1. strontium calcium germanide (SrCa₃Ge₆) [Pm, no. 6]: r2SCAN meta-GGA ⟨d⟩ from the Sr site to its 4 NNs 3.094 Å